Simulation summary

We ran PBEsol on Ta$_{3}$N$_{5}$ (Cmcm, No. 63) ([001]–[010] shear strain: +6.75%) (remark: doubtful) and found that its hole effective mass (harmonic mean over directions) is 0.575 mₑ.